DFT results

Q: What does HSE06+D3 give for chalcopyrite AgAlS2 [I-42d] (temperature: 300)?
A: The lattice thermal conductivity (LTC) along the highest-LTC direction, HSE06-BTE, 300 K is 1.42 W/m·K, the mean phonon thermal conductivity κph at 300 K for isotopically pure material (Boltzmann transport, HSE06) is 1.36 W/m·K, the four-phonon scattering rate normalized to the total rate for heat-carrying phonons at 300 K (BTE at the HSE06 level) is 32.0 %, the phonon mean free path at 50% cumulative lattice thermal conductivity at 300 K (BTE, HSE06) is 6.9 nm, the κL along a at 300 K (HSE06, BTE) is 1.42 W/m·K and the phononic thermal conductivity κph parallel to the crystallographic b axis at 300 K from the BTE at the HSE06 level is 1.42 W/m·K.